DFT results

r2SCAN predicts that Pu2Rh2In (P4/mbm) has a magnetisation μ_0M of 1.08 T and a Fermi-level spin polarization of 65 %.
r2SCAN+U gives monoclinic thallium plutonium bromide (Tl2PuBr6) (P2_1/c, monoclinic) a magnetisation μ_0M of 0.14 T.
r2SCAN+U predicts that TlMoF6 (C2/m) has a magnetisation μ_0M of 0.088 T.
r2SCAN+rVV10 gives trigonal TaNb2Se2S4 (P3m1, trigonal) a magnetisation μ_0M of 0.14 T and a Fermi-level spin polarization of -53 %.
r2SCAN gives orthorhombic intermetallic Pd14CuBi (Amm2, orthorhombic) a magnetisation μ_0M of 0.12 T and a Fermi-level spin polarization of -49 %.
r2SCAN predicts that cubic francium sodium ytterbium fluoride (Fr2NaYbF6) (Fm-3m, cubic) has a magnetisation μ_0M of 0.062 T.
r2SCAN gives tetragonal intermetallic Sr5Ga2Bi (I4/mcm, tetragonal) a magnetisation μ_0M of 0.093 T and a Fermi-level spin polarization of 40 %.
r2SCAN+rVV10 gives monoclinic vanadium telluride (VTe2) (C2/m, monoclinic) a magnetisation μ_0M of 0.20 T and a Fermi-level spin polarization of 57 %.
r2SCAN+U predicts that triclinic rubidium nickel plutonium oxide (Rb2NiPu3O12) (P-1, triclinic) has a magnetisation μ_0M of 0.23 T.
r2SCAN+U gives rhombohedral potassium plutonium oxide (K6PuO6) (R-3, rhombohedral) a magnetisation μ_0M of 0.096 T.
r2SCAN gives cubic intermetallic TaV2Ru (F-43m, cubic) a magnetisation μ_0M of 0.15 T and a Fermi-level spin polarization of -56 %.
r2SCAN predicts that hexagonal intermetallic CaMg3Pd2 (P6/mmm, hexagonal) has a magnetisation μ_0M of 0.039 T and a Fermi-level spin polarization of 0.0 %.
r2SCAN+rVV10 gives Cs2NaNpBr6 (Fm-3m) a magnetisation μ_0M of 0.13 T.
r2SCAN predicts that orthorhombic niobium nickel boride (NbNiB3) (Cmcm, orthorhombic) has a magnetisation μ_0M of 0.049 T and a Fermi-level spin polarization of -50 %.
r2SCAN+U+rVV10 gives trigonal lithium thallium manganese chloride (LiTl2MnCl6) (P-3m1, trigonal) a magnetisation μ_0M of 0.20 T and a Fermi-level spin polarization of 100 %.
r2SCAN gives Y2CoRhB2N2 (P-4m2) a magnetisation μ_0M of 0.020 T and a Fermi-level spin polarization of -27 %.